- NpAsSe [P4/nmm], neutral As-site vacancy, simulation box of 24 atoms: LDA (remark: doubtful) net spin magnetic moment per cell 29.64 μB
- ZnS [P3m1], Sn substitutional on S (site 8 of 8), 1 of 24 replaced: PBEsol (remark: doubtful) net spin magnetic moment per cell 0.119 μB, largest local magnetic moment (spin contribution) 0.021 μB